DFT results

Compound; Symmetry; System; Method; Result; observed
Te2O3F2; P-1; vacant Te site, crystallographic site 2i, (x, y, z) = (0.12, 0.4, 0.22); r2SCAN+rVV10 with HSE06 band edges; "zero-phonon line for electron capture in charge state 0 2.50 eV; Franck–Condon shift for electron capture at charge 0 1.82 eV; ⟨ħω⟩ (e⁻ capture, initial q = 0) 73 meV; classical activation energy for non-radiative electron capture by a centre of charge 0 0.06 eV"; -
GaIrEr; Pnma; neutral vacant Ir site, Ir-rich; r2SCAN; defect formation enthalpy ΔH_f 2.04 eV; -
(100)-oriented gamma-lithium thiophosphate surface; -; Li termination above S, from the bulk band edges; HSE06; electron affinity (EA) 2.90 eV; -
ordered Ga0.75Al0.25N; Cm; -; r2SCAN; computed energy band gap 2.90 eV; Ga0.75Al0.25N (alloy): optical gap = 4.2 eV (film, nanostructure, 10 K, approximate absorption edge, waveguide layer in GaN quantum dot heterostructure, photoluminescence excitation)